DFT results

r2SCAN + Boltzmann transport with a constant mean free path predicts that orthorhombic TiPdGe (Pnma, orthorhombic) (geometry optimized at the r²SCAN level, axis convention b < a < c) (remark: not checked against measurements; its Fermi surface is small, so slight doping could change this greatly) has an orbital MR (B ⊥ I, Bλ = 100 T nm, three-axis average) of 5.8 %, an orbital MR (B ⊥ I, Bλ = 1000 T nm, three-axis average) of 200 %, a longitudinal orbital MR (three-axis average, field × mean free path = 100 T nm) of 0.93 % and a longitudinal orbital MR (three-axis average, field × mean free path = 1000 T nm) of 17 %. ωB97M-V//ωB97X-D3(BJ) gives gas-phase negative ion formation via e⁻ + GeH₂Cl₂ → GeH₂Cl + Cl⁻ (remark: not checked against measurements) a reaction threshold energy from thermochemistry at 0 K of 0.48 eV. ωB97M-V//ωB97X-D3(BJ) predicts that the gas-phase fragmentation [Fe(C₂H₄)(CO)₃]⁺ → [Fe(C₂H₄)(CO)₂]⁺ + CO (remark: not checked against measurements; far from the other functionals; a ground state's spin is unsure) has a D(0 K) of 0.92 eV. LDA predicts that polar orthorhombic (Pca21) Hf₀.₅Zr₀.₅O₂ (ε_xx = ε_yy = -3% referred to the polar phase's (001) plane, this phase's own lowest-energy orientation, one SQS realization, Hf₁₆Zr₁₆O₆₄) (remark: not checked against measurements) has an energy difference from the polar Pca2_1 film, E − E_film(Pca2_1) of -66.4 meV per formula unit. PBEsol ΔSCF on r2SCAN+rVV10 geometries gives a C atom (in CH3; bonded to 3 H, and to Si of the surface) of reacted AlMe3 (split into C2H6AlCl (with Cl from the slab, with no bond to the surface) and CH3 (on Si)) on Cl-capped Si(111) with Cl bonded 1:1 to the top-layer Si atoms (surface coverage 0.87 nm⁻²) (remark: its lab check passed, but had no case like this; other products may be lower) a C 1s core-electron binding energy (CEBE) from the adsorbate-free substrate's vacuum level on a scale anchored to one measured line of 289.16 eV. r²SCAN predicts that vacant O site near the boundary between non-crystalline HfO₂ and non-crystalline InGaZn₄O₇ (2.7 Å into the amorphous InGaZn4O7 from interface 1, total charge 0, reaction: the O vacancy + H2 → 2 H on its cations) (remark: one path at one site in one model; may include a change elsewhere in the stack; not checked against measurements) has a relative energy of the final state (zero: separated neutral site and H₂ gas molecule) of 0.66 eV. r2SCAN+rVV10 gives monoclinic (P21/c) ZrO2 with N on 3.12% of the anion sites and F on 3.12% of the anion sites (fully relaxed Zr₃₂O₆₀N₂F₂ supercell) a mean Z* of Zr of 5.27 e, a mean Z* of O of -2.65 e, a mean Z* of N of -3.23 e and a mean Z* of F of -1.59 e. optB88-vdW//rev-vdW-DF2 gives SiHN(CH₃)₂(ads) → SiN(CH₃)₂(ads) + H(ads) on CoSi(100) with mixed Co/Si termination (remark: the same calculation in rev-vdW-DF2 missed its lab check) an activation energy from the adsorbed reactant of 0.38 eV. PBEsol ΔSCF on r2SCAN+rVV10 geometries predicts that an Al atom (bonded to 2 C and Cl, and to N of the surface) of intact adsorbed AlMe2Cl on AlN(0001), with NH2 on three in four of the top Al atoms and NH3 on the rest (coverage 1.00 per nm²) (remark: not checked against measurements; the slab has an unscreened polarization field) has an Al 2p3/2 core-level shift (CLS) referenced to Al coordinated by 2 C and Cl in the free AlMe2Cl molecule of -3.38 eV. ωB97M-V/SMD//B3LYP-D4 predicts that H₂SO₄-assisted hydrolysis of the Si–O bond in the SiO₂ cluster model Si(OSiH₃)F₂-OSiH₃ in aqueous solution (associative reaction path, 1 M etchant as a preformed complex, 3 added explicit waters) (remark: this method missed its lab check) has a Gibbs free energy barrier at 25 °C (largest rise from the reactants or any preceding minimum) of 58.9 kJ mol⁻¹ and a log₁₀(k_TST/s⁻¹) per bond (25 °C, [preassociated etchant] = 1 M) of 2.5. r²SCAN gives Li on Zr's site in monoclinic ZrO2 (P21/c) (net spin 1 μB at charge 0 and 0 μB at charge -1) (remark: from an extrapolated curve; such values missed their lab check) an E_rel (q = 0, from the q = -1 geometry) of 1.14 eV and a HR factor, q = 0, starting at the q = -1 geometry of 31. HSE06 on r2SCAN geometries predicts that an O vacancy (charge +1; the missing O was bonded to 3 In and 1 Ga; nearest metals In at 2.1 Å, In at 2.3 Å, Ga at 2.3 Å, In at 2.5 Å and Ga at 3.4 Å) in a-InGaZnO₄ (remark: not checked against measurements; a learned potential made the glass; it may ionize in a larger cell; this form is never the stable one in HSE06) has a standard deviation of the full EPR spectrum due to In, Ga and H hyperfine splittings of 204.4 mT, an rms EPR linewidth ΔB_rms (whole pattern, In, Ga and H hyperfine structure, top-contributing nucleus left out) of 129.2 mT and a spin participation ratio (as a fraction of a cell of about 170 atoms) of 0.141. RPBE gives a defect-free In-O bonding site near the interface of an a-SiO₂ film on a-InGaZnO₄ (model 2) (0.4 Å into the amorphous SiO2 from interface 1, total charge 0, reaction: among the atoms of In-O + H2, a step that breaks H-H and forms In-H and O-H) (remark: one path at one site in one model; a more direct path may be much lower; not checked against measurements) a transition-state energy relative to the isolated neutral site and gas-phase H₂ of 2.10 eV. rev-vdW-DF2 predicts that Rh in place of one Si atom in the top plane of the Si-terminated CoSi2(111) surface (Rh relaxes off the site) has a height of the rhodium atom over the uppermost atoms of the pristine surface of -2.13 angstrom, a Rh off-centering distance of 2.13 angstrom, a nearest-neighbor Rh–Si distance of 2.45 angstrom, a nearest-neighbor Rh–Co distance of 2.60 angstrom, a partial charge on Rh from Bader analysis of -0.75 e and a maximum displacement of the host atoms of 0.38 angstrom. scalar-relativistic r2SCAN predicts that the isolated neutral I–Ba diatomic system (state: lowest found, ratio: interaction energy / unscreened nuclear repulsion energy) (remark: not checked against measurements) has a screening function at an interatomic distance of 1.4 Å of 0.00279, a screening function at an interatomic distance of 1.5 Å of 0.00215, a screening function at an interatomic distance of 1.6 Å of 0.00166, a screening function at an interatomic distance of 1.8 Å of 0.000933, a screening function at an interatomic distance of 2 Å of 0.000444 and a screening function at an interatomic distance of 2.2 Å of 0.000139. r2SCAN-D4//ωB97X-D3(BJ) predicts that gaseous TaEtCl⁻ (triplet, anion of: chloro(ethyl)tantalum) (remark: the singlet is spin-contaminated, so the true gap is probably about twice this; a ground state's spin is unsure) has a relative electronic energy of the singlet (triplet = 0) of -0.21 eV.